Calculated properties

- BaSiO3 in R-3m, -4.5% uniaxial strain along [1-100]: rigid-ion Morse (force field) ΔE vs. the undeformed cell 13.36 meV atom⁻¹, stress along the uniaxial loading direction (positive for tension) -7.819 GPa
- tetragonal PbHg$_{2}$ZnTe$_{4}$ in P$\bar{4}$m2: MS-B86bl (remark: doubtful: the gap is so narrow that the bands may be inverted) conduction-band effective mass 0.15 m_e
- tetragonal Cd$_{2}$SnGeP$_{4}$ in I$\bar{4}$: optB88-vdW (remark: without LO-TO splitting) maximum zone-center phonon frequency (no LO-TO splitting) 338 cm-1
- orthorhombic Ba$_{2}$SbAsO$_{7}$ in Imma: r²SCAN+D3(BJ) (remark: doubtful: it includes the strain energy of another functional's geometry) excess enthalpy over a mechanical mixture of Imma Ba$_{2}$Sb$_{2}$O$_{7}$ and Imma Ba$_{2}$As$_{2}$O$_{7}$ -30.75 meV atom⁻¹
- tetragonal BeMgZn$_{2}$Te$_{4}$ in P$\bar{4}$2m: HSE06 conduction-band effective mass 0.17 m_e
- CaPd2SiAs in I4mm: PBEsol ρ(300 K) 27.4 μΩ-cm
- hexagonal ScInS$_{2}$ in P6$_{3}$/mmc: PBEsol lowest optical phonon frequency at Γ (imaginary shown as negative) 36.89 cm-1
- trigonal LaInGa in P3m1: PBEsol heat of formation -0.59 eV per atom